Simulation summary

r²SCAN+rVV10 gives Pb$_3$GeO$_5$ (P2$_1$) a net spin moment of 0.00 Bohr magnetons per atom. r2SCAN meta-GGA gives Ni$_7$MoO$_{16}$ (P$\bar{1}$) (remark: the magnetic order is undecided) a net spin moment of 0.08 Bohr magnetons per atom. Measurements on Ti2FeRu3Rh2B2 (P4/mbm) find a saturation moment per atom of 0.17 μB (5 K, at 7 T). r2SCAN meta-GGA predicts that Ti$_2$FeRu$_3$Rh$_2$B$_2$ (P2/m) has a net spin moment of 0.03 Bohr magnetons per atom. r²SCAN+rVV10 predicts that LaAlGe (I4$_1$md) has a net spin moment of 0.00 Bohr magnetons per atom. HSE06+D3 predicts that Ta3SeI7 (P63mc) has a net spin moment of 0.00 Bohr magnetons per atom. HSE06 hybrid DFT predicts that NbO$_2$ (P2$_1$/c) has a net spin moment of 0.00 Bohr magnetons per atom. r2SCAN meta-GGA predicts that SrCoN (P4$_2$/mmc) has a net spin moment of 0.00 Bohr magnetons per atom. r2SCAN meta-GGA gives Tb$_{16}$PdP$_{15}$ (Im$\bar{3}$m) (remark: 4f moments left out) a net spin moment of 0.00 Bohr magnetons per atom. r2SCAN meta-GGA predicts that Cu3GeO4 (Pmn21) (remark: the magnetic order is undecided) has a net spin moment of 0.12 Bohr magnetons per atom. r²SCAN+U gives BaCr(PO$_4$)$_2$ (C2/m) (remark: the magnetic order is undecided) a net spin moment of 0.17 Bohr magnetons per atom. r²SCAN+rVV10 gives LaGeI (P$\bar{3}$m1) a net spin moment of 0.00 Bohr magnetons per atom. r²SCAN+U gives Ni$_2$Ge$_3$O$_8$ (C2/m) a net spin moment of 0.00 Bohr magnetons per atom. r2SCAN meta-GGA gives La$_2$Rh$_3$Ga$_9$ (C2/c) a net spin moment of 0.00 Bohr magnetons per atom. HSEsol gives Ag8In8AsTe15 (C2) a net spin moment of 0.00 Bohr magnetons per atom. r²SCAN+rVV10 gives Tl$_9$HoTe$_6$ (I4/m) (remark: 4f moments left out) a net spin moment of 0.00 Bohr magnetons per atom. r2SCAN meta-GGA gives LaTb18Os35Si36 (C2) (remark: 4f moments left out) a net spin moment of 0.00 Bohr magnetons per atom. r2SCAN meta-GGA gives ZnIn$_2$GeP$_4$ (I$\bar{4}$2m) a net spin moment of 0.00 Bohr magnetons per atom. r²SCAN+rVV10 gives MAX-phase Nb$_2$GaC a net spin moment of 0.00 Bohr magnetons per atom. r2SCAN meta-GGA predicts that Li$_2$SnN$_2$ (P$\bar{3}$m1) has a net spin moment of 0.00 Bohr magnetons per atom. r²SCAN+rVV10 predicts that ordered Ga$_2$Te$_{2.5}$S$_{0.5}$ (Pmm2) has a net spin moment of 0.00 Bohr magnetons per atom. r²SCAN+rVV10 predicts that C11b Hf$_2$Cu has a net spin moment of 0.00 Bohr magnetons per atom. r²SCANh predicts that PrSc$_{24}$In$_7$S$_{48}$ (R3) (remark: 4f moments left out) has a net spin moment of 0.00 Bohr magnetons per atom. HSEsol gives chalcopyrite BeSiSb$_2$ a net spin moment of 0.00 Bohr magnetons per atom. r2SCAN meta-GGA gives La$_{31}$Y (Pm$\bar{3}$m) a net spin moment of 0.00 Bohr magnetons per atom. r2SCAN meta-GGA gives Ti$_3$Re$_2$Ag (P4/mmm) a net spin moment of 0.00 Bohr magnetons per atom. r2SCAN meta-GGA gives Y$_{15}$TiGe$_{16}$O$_{56}$ (Cm) (remark: the magnetic order is undecided) a net spin moment of 0.01 Bohr magnetons per atom. r2SCAN meta-GGA gives La$_2$RhZn (Amm2) (remark: the magnetic order is undecided) a net spin moment of 0.07 Bohr magnetons per atom. r²SCANh gives Ca$_3$Pd$_2$Sn$_2$ (Pbcm) a net spin moment of 0.00 Bohr magnetons per atom. DFT-LDA predicts that Y31TiAg32 (Im-3m) has a net spin moment of 0.00 Bohr magnetons per atom. r2SCAN meta-GGA gives GaAl$_{31}$N$_{32}$ (P$\bar{4}$3m) a net spin moment of 0.00 Bohr magnetons per atom. r2SCAN meta-GGA gives MgZr2In3 (Cmmm) a net spin moment of 0.00 Bohr magnetons per atom. HSE06 hybrid DFT gives two-layer pseudowollastonite (CaSiO$_3$) a net spin moment of 0.00 Bohr magnetons per atom.